First-principles data

Within r²SCAN, ZnIrAsO6 (P-31c) is found to have a size of the spin moment per iridium atom with spin-orbit interaction included of 0.65 μ_B. Within r²SCAN, GdTc2P2 (I4/mmm) is found to have a L* of 73, an a* coordinate in CIELAB color space of -1, a b* of 5 and a C* of 5. C28H40NiO2P2 (P-1) was studied in r2SCAN+rVV10, where its volume equals 9.1 Å^3/atom. Within r2SCAN shifted to the HSE06 gap, RbErBeF6 (P21/m) (remark: 4f levels left out) is found to have a direct optical absorption onset E_onset at 1 μm⁻¹ of 10.09 eV, a theoretical absorption onset energy minus bandgap of 0.20 eV, a direct optical absorption onset E_onset at 10 μm⁻¹ of 10.88 eV, an α_direct at λ = 589 nm of 0.00 per μm and an ideal solar cell efficiency for a 0.5 μm thick absorber with direct absorption only of 0.0 %. AlY2F9 (P-3m1) was studied in r²SCAN, where its effective mass of electrons equals 0.66 m_0. TaRhGa (P-62m) was studied in r²SCAN, where its mean Bader atomic volume of tantalum equals 14.2 Å3, its mean Bader atomic volume of rhodium equals 17.7 Å3 and its mean Bader atomic volume of gallium equals 13.8 Å3. Within r2SCAN+rVV10, AuLuCaTe3 (P2_1/m) is found to have a V_zz at the Ca nucleus of -1.16 ×10²¹ V/m², a Ca quadrupolar asymmetry parameter η_Q of 0.72, a Ca quadrupolar coupling magnitude of 1.15 MHz, a highest zero-field quadrupole resonance frequency of the Ca nuclei of 0.233 MHz, a V_zz at the Lu nucleus of 4.08 ×10²¹ V/m² and a Lu quadrupolar asymmetry parameter η_Q of 0.94. Within r2SCAN+U, V5O12 (C2) is found to have a minimum vanadium–oxygen bond distance d_min of 1.63 angstrom.